Computed values

GLLB-SC run on tin selenide, nanosheet, biaxially strained in plane by +0.75% finished: calculated band gap = 1.81 eV